Simulation summary

Ga<sub>3</sub>InSb<sub>2</sub>As<sub>2</sub> [Pm, #6] was studied in HSE06, where its ΔH<sub>mix</sub> relative to InGa<sub>3</sub>Sb<sub>4</sub> (Pm) and InGa<sub>3</sub>As<sub>4</sub> (Pm) equals 28.88 meV/atom.